Calculated properties

formula & case & theory & remark & result \\
\hline
bare, unpassivated (110) NiAl & surface Ni atom (bonded to 6 Al and 4 Ni, and to C of the adsorbate; level with the adsorbate-free surface's top heavy atom) beside reacted CO2 (split into O (on Al and Ni) and CO (on Ni)), surface coverage 1.08 nm⁻² & PBEsol ΔSCF on r²SCAN+rVV10 geometries & its lab check passed, but had no case like this; other products may be lower & BE(Ni 2p3/2) relative to the Fermi edge with single-line experimental calibration 853.64 eV; ΔBE(Ni 2p3/2) vs. the substrate peak 0.77 eV \\
bare Pnma-NiSi(010) (shortest cell edge along b) & surface Ni atom (bonded to 5 Si, and to N of the adsorbate; 1.7 Å below the adsorbate-free surface's top heavy atom) beside reacted NO (split into N (on Ni and Si) and O (on Si)), surface coverage 0.89 nm⁻² & PBEsol ΔSCF on r²SCAN+rVV10 geometries & its lab check passed, but had no case like this; the thin slab distorts; the surface is metastable, as it has a lower form; its calibration, in a metal, may not carry over; other products may be lower & BE(Ni 2p3/2) relative to the Fermi edge with single-line experimental calibration 853.20 eV \\